First-principles data

DFT-r2SCAN predicts that rhombohedral Sc$_{8}$As$_{3}$PS$_{3}$ (R$\bar{3}$m) has an absorptive part of the interband relative permittivity at 3 eV of 9.1 and an absorptive part of the interband relative permittivity at 5 eV of 7.0.

DFT-r2SCAN predicts that orthorhombic ZnAu$_{3}$La (Pnma) has a Fermi-level DOS projected onto La 5d orbitals (per eV per La atom) of 0.88, a Fermi-level DOS projected onto La 4f orbitals (per eV per La atom) of 0.11, a Fermi-level DOS projected onto Au 5d orbitals (per eV per Au atom) of 0.057 and a Fermi-level DOS projected onto Zn 3d orbitals (per eV per Zn atom) of 0.006.

r2SCAN shifted to the HSE06 gap+SOC gives AlBi2S4Cl (C2/m) a theoretical onset energy in excess of the band gap E$_{g}$ of 0.18 eV, a lowest photon energy with direct absorption coefficient α$_{dir}$ ≥ 10 μm⁻¹ of 2.63 eV, an α$_{direct}$ at λ = 589 nm of 0.00 per μm and a limiting efficiency of a 0.5-micrometre-thick solar cell based on the direct absorption spectrum of 15.1 %.

DFT-r2SCAN predicts that Nd3Si2S8Br (C2/c) has a ratio of bulk modulus to shear modulus of 2.66, a longitudinal wave velocity of 4.34 km/s, a shear wave velocity of 2.17 km/s, an average elastic wave velocity v$_{m}$ of 2.44 km/s, a Debye temperature of 253 K and a κ$_{min}$ of 0.59 W/m-K.